Calculated properties

| compound | symmetry | functional | calculated bandgap energy [eV] |
|---|---|---|---|
| Pb3SSeTe | Imm2 | DFT (PBE) | 0.58 |